Simulation summary

GGA-PBEsol run on CH3-terminated Si(111) (one CH3 per surface Si atom), band of the antisymmetric C-H stretch of CH3 bonded to Si (18 modes per cell), 1.2 nm² cell (remark: not checked against measurements; rough, from few k-points) finished: in-plane IR intensity per cell (x + y) = 11 km/mol